First-principles data

crystal  symmetry  system  method  result
Ti3Ir9Pt6H2 (titanium iridium platinum hydride)  C222  (010) slab  DFT (r2SCAN)  vacuum work function 5.72 eV
10 µm wurtzite AlGaN2 layer with a doping concentration of 2×10¹⁶ cm⁻³  -  -  Quantum ESPRESSO (PBE)  reverse breakdown voltage 1300 V; base-10 logarithm of the tunnel current density at breakdown -4.00 A/cm²; drift velocity of electrons at the breakdown electric field 0.958 10⁷ cm/s
W-doped Fe Σ3(111) grain boundary  -  -  Ours   (PBE)  solute segregation energy ΔE_seg -0.362 eV per solute; embrittling potency -0.496 eV per solute; segregation energy of the least favorably bound solute -0.362 eV; grain boundary excess volume per unit area 0.813 Å
Co(CN)3  Fm-3m  -  r2SCAN+rVV10  enthalpy of formation 0.29 eV/atom